| formula | symmetry | system | functional | remark | result |
|---|---|---|---|---|---|
| tetragonal Sr₂TeSe₂ | I4/mmm, no. 139 | under an applied pressure of 2 GPa | DFT-PBEsol | - | average volume per atom 28.3 Å³ per atom |
| Te2SbAsCl2 | Cm | - | PBEsol+D3(BJ) | - | CBM effective mass 0.24 m_e |
| tetragonal CoCuIn | I4mm, no. 107 | under an applied pressure of 12 GPa | DFT-HSE06 | - | density of states N(E) averaged over approximately E_F ± 0.2 eV 0.254 states/eV per atom; Fermi-surface average of v_F 8.073 10⁵ m/s |
| orthorhombic In₂Te₃ | Fdd2, no. 43 | - | DFT-PBEsol | - | density of states N(E) averaged over approximately E_F ± 0.2 eV 0.225 states/eV per atom |
| rhombohedral Sb₅Ga₃N₄As₄ | R3m, no. 160 | - | PET-MAD-S 1.6 (machine-learned potential) | - | lowest optical phonon frequency at Γ (imaginary shown as negative) -27.42 cm-1 |
| rhombohedral AuScO₂ | R-3m, no. 166 | - | SevenNet-l3i5+D3(BJ) (machine-learned potential) | - | average volume per atom 13.9 Å³ per atom |
| orthorhombic LiAg₂TaSe₄ | Ima2, no. 46 | - | DFT-r2SCAN | - | relative energy vs. P-42m ordering 224.0 meV/atom |
| monoclinic SrMg₂Ti₂O₇ | Cm, no. 8 | - | DFT-r2SCAN | - | average volume per atom 11.1 Å³ per atom |
| monoclinic Ag₂CdSnTeS₂Se | Cm, no. 8 | under uniaxial strain of +1.2% in the [010] direction | DFT-r2SCAN | - | energy difference ΔE with respect to the unstrained lattice 0.494 meV/atom; stress along the uniaxial loading direction (positive for tension) 0.505 GPa |
| CaGeF6 | P-31c | - | SCAN | doubtful: it includes the strain energy of another functional's geometry | E_form -3.29 eV per atom |
| rhombohedral NaScAg₂Cl₆ | R3, no. 146 | - | SevenNet-l3i5 (machine-learned potential) | - | isotropic shear modulus μ (Hill approximation) 6.32 GPa; E_VRH 17.56 GPa; C11 37.98 GPa; C12 23.77 GPa; C13 19.90 GPa; C33 34.10 GPa |
| In4GaP3As2 | Imm2 | - | DFT-HSE06 | - | computed direct band gap 1.038 eV |